With HSE06, we obtain for a (110) film of LaSb (about 15 Å thick, with Lu for the outermost La) a WF of 4.0 eV.

With r2SCAN, we obtain for a (001) slab of AlCu2 (approximately 11 Å thick, with Ag on the outermost Al sites) a WF of 4.3 eV.

Calculations on the (10-11) surface of CoPt4 (space group R-3m) (7.1 Å film) with PBEsol yield a WF of 5.6 eV.

Calculations on Cu2V(10-11) (space group P6/mmm) (d_slab = 10.0 Å) with HSE06 yield a WF of 4.5 eV.

With HSE06, we obtain for Co3Fe4(0001) (space group R-3m) (d_slab = 17.0 Å) a WF of 4.0 eV.

With rMS-RPBEl, we obtain for NiPtTiZn(100) (space group I-4m2) (d_slab = 7.6 Å) a WF of 4.3 eV.

Calculations on Nb3Ta10(010) (space group P-1) (d_slab = 5.4 Å) with r2SCAN yield a WF of 3.8 eV.

With HSE06, we obtain for AlCuGe(110) (space group F-43m) (d_slab = 8.1 Å) (remark: doubtful) a WF of 4.4 eV.

Calculations on Ga2PdSrZn(100) (space group I-4m2) (d_slab = 8.7 Å) with BEEF-vdW yield a WF of 3.8 eV.

Calculations on the (110) surface of MoRh2Zn (space group P4/mmm) (3.9 Å film) with HSEsol (remark: doubtful: the k-mesh, or the interpolation on it, may be too coarse) yield a WF of 4.8 eV.

Calculations on MoTa8(110) (space group I4/mmm) (d_slab = 13.9 Å) with HSE06 yield a WF of 4.9 eV.

Calculations on the (100) surface of Pt4Cu5 (space group I4/mmm) (15.8 Å film) with HSE06 yield a WF of 4.7 eV.

Calculations on the (10-10) surface of ThPtIn (space group P-62m) (19.5 Å film) with PBEsol yield a WF of 3.3 eV.

With PBEsol, we obtain for the (100) surface of Ti6MoCu (space group I4/mmm) (6.4 Å film) a WF of 4.2 eV.

Calculations on CN3Nb2Ti2(110) (space group P4/mmm) (d_slab = 6.5 Å) with PBEsol yield a WF of 3.0 eV.

With PBEsol, we obtain for Au2CuSr(10-10) (space group R-3m) (d_slab = 6.4 Å) a WF of 3.8 eV.